With r2SCAN, we obtain for Ag on Hf's site in monoclinic HfO2 (P21/c) (net spin 1 μB at charge -2 and 0 μB at charge -3) (remark: such energies were too low in their lab check) a vertical emission energy for radiative electron capture at charge state -2 of 1.10 eV and an optical ionization energy (vertical) for electron detrapping from charge -3 of 3.17 eV. Calculations on Ag on Si's site next to interstitial H in diamond cubic Si (Fd-3m) (net spin 1 μB at charge +1 and 2 μB at charge 0) with r2SCAN (remark: the spin is unsure; such energies were too low in their lab check) yield a vertical emission energy for radiative electron capture at charge state +1 of 0.63 eV, an optical ionization energy (vertical) for electron detrapping from charge 0 of 0.75 eV and a vertical photoionization energy for hole emission from charge state +1 of 0.15 eV. Calculations on Re_{Ga} in wurtzite gallium nitride (net spin moment: 1 μB for charge +3, 2 μB for charge +2) with HSE06 (remark: such energies were too low in their lab check) yield a vertical emission energy for radiative electron capture at charge state +3 of 2.12 eV and a vertical photoionization energy for hole emission from charge state +3 of 1.09 eV. Calculations on W_{In}-H_{i} in IGZO (InGaZnO4) (P2/m) (cation-ordered model, 6-fold O-coordinated In site, mean neighbour distance 2.19 Å, spin moment 1 μB at charge +3 and 2 μB at charge +2) with HISS (remark: the pair isn't bound at some charges; such values missed their lab check) yield a vertical emission energy for radiative electron capture at charge state +3 of 0.19 eV, an optical ionization energy (vertical) for electron detrapping from charge +2 of 2.22 eV, a vertical optical emission energy, defect to valence band, charge +2 before capture of 1.82 eV and a vertical photoionization energy for hole emission from charge state +3 of 3.85 eV. Calculations on Pt on Si's site in zinc-blende SiGe (F-43m) (an ordered alloy, net spin 2 μB at charge 0 and 1 μB at charge -1) with HSE06 (remark: the same atoms are lower as another defect; the spin is unsure; such energies were too low in their lab check) yield a vertical emission energy for radiative electron capture at charge state 0 of 0.27 eV, an optical ionization energy (vertical) for electron detrapping from charge -1 of 0.61 eV, a vertical optical emission energy, defect to valence band, charge -1 before capture of 0.48 eV and a vertical photoionization energy for hole emission from charge state 0 of 0.82 eV. Calculations on As_{O} in α-quartz silica (P3221) (net spin moment: 0 μB for charge +3, 1 μB for charge +2) with r2SCAN (remark: it has rearranged away from the named sites; an unsure charge correction; a lower state was found; such energies were too low in their lab check) yield a vertical emission energy for radiative electron capture at charge state +3 of 4.27 eV and a vertical photoionization energy for hole emission from charge state +3 of 2.34 eV. Calculations on Os on Zr's site in monoclinic ZrO2 (P21/c) (net spin 2 μB at charge +2 and 3 μB at charge +1) with DD-r2SCAN (remark: a lower electronic state was found; the host also self-traps holes; such values missed their lab check) yield a vertical optical emission energy, defect to valence band, charge +1 before capture of 0.37 eV and a vertical photoionization energy for hole emission from charge state +2 of 3.41 eV. Calculations on Si-site vanadium in beta-silicon nitride (P63/m) (net spin moment: 0 μB for charge +1, 1 μB for charge 0) with HISS (remark: such values missed their lab check) yield a vertical emission energy for radiative electron capture at charge state +1 of 4.67 eV, an optical ionization energy (vertical) for electron detrapping from charge 0 of 6.25 eV, a vertical optical emission energy, defect to valence band, charge 0 before capture of 0.37 eV and a vertical photoionization energy for hole emission from charge state +1 of 1.95 eV.